Simulation summary

HSE06 predicts that tetragonal Cs1 Li1 Mg1 S2 [I-4m2] has a volume of 25.0 A^3/atom.
r²SCAN predicts that tetragonal Al2 Ga1 Ni9 [P4/mmm] has a volume of 11.0 A^3/atom.
PET-MAD-S 1.6 (machine-learned potential) predicts that triclinic K2 S7 Se1 Sn4 [P1] has a volume of 30.2 A^3/atom.
PET-MAD-S 1.6 (machine-learned potential) predicts that trigonal Cs2 H6 Si1 [P-3m1] (remark: doubtful: it relaxed to a cell whose proportions differ from the given one's by over 8%) has a volume of 15.9 A^3/atom.
PBEsol predicts that tetragonal Ag2 Cu1 Sb1 Se4 [I-42m] has a volume of 25.0 A^3/atom.
SevenNet-0 (machine-learned potential) gives orthorhombic Bi1 In2 O8 Sb1 [Immm] a volume of 13.5 A^3/atom.
PBEsol predicts that Sn4Cd4S4TeSe3 [Fmm2] has a volume of 23.7 A^3/atom.
PET-OMat-S (machine-learned potential) gives tetragonal Mg1 Na2 Se4 Sn1 [I-4] (remark: doubtful: it relaxed to a cell whose proportions differ from the given one's by over 8%) a volume of 30.8 A^3/atom.